Simulation summary

In experiments on BaSe (Fm-3m), the band gap is 3.7 eV. When rock-salt barium monoselenide (space group No. 225) is calculated with GLLB-SC, the calculated band gap Eg is 3.97 eV.
Experiment gives bulk Bi2Se3 (phase not stated) a band gap of 0.3 eV (approximate value). We ran HSE06@PBE on a dibismuth triselenide(010) slab (space group No. 62) (thickness t = 8.2 Å) and found that its calculated band gap Eg is 1.81 eV.
When ordered Sn0.5Ge0.5BrI (space group No. 10) is calculated with HSE06@PBE, the calculated band gap Eg is 2.29 eV.
When an AgCuAu2Sn2(100) slab (space group No. 71) (thickness t = 8.1 Å) is calculated with PW91, the calculated band gap Eg is 0.00 eV.
When a sheet of Hf2TeSeS2 is calculated with GGA-PBEsol, the calculated band gap Eg is 0.38 eV.
When a two-dimensional (2D) nanosheet of SnPtS2Se2 (space group No. 10) (1-layer) is calculated with PBE0@PBE, the calculated band gap Eg is 2.68 eV.
We ran vdW-DF-cx on VSnS4 (space group No. 10) and found that its calculated band gap Eg is 0.00 eV.
We ran HSE06@PBE on an ordered Al0.5Ga0.5N(100) slab (space group No. 29) (thickness t = 8.2 Å) and found that its calculated band gap Eg is 3.23 eV.
When the (11-20) surface of Fe3Co2Ni (space group P-3m1) (4.0 Å film) is calculated with r²SCAN+rVV10, the calculated band gap Eg is 0.00 eV.
We ran LDA (VWN) on LiAg2Ga (space group Fm-3m) and found that its calculated band gap Eg is 0.00 eV.
When a chalcopyrite CaGeN2(110) slab (thickness t = 5.7 Å) is calculated with PBE+D3(BJ), the calculated band gap Eg is 1.59 eV.
When a wurtzite magnesium monosulfide(10-10) slab (space group No. 186) (thickness t = 3.5 Å) is calculated with HSE06@PBE, the calculated band gap Eg is 4.65 eV.